r2SCAN+U run on Tl2HgUI6 (space group #1) finished: magnetic moment at the U site = 2.06 μB
r2SCAN run on Pd9Si2 (space group #62) finished: formation energy = -0.45 eV per atom
HSE06 run on C2H14Mn2N2O10P2 (space group P1) finished: theoretical direct gap E_g^dir = 5.21 eV
r2SCAN+rVV10 run on Sn2AsP (space group R3m) finished: CBM effective mass = 0.39 m0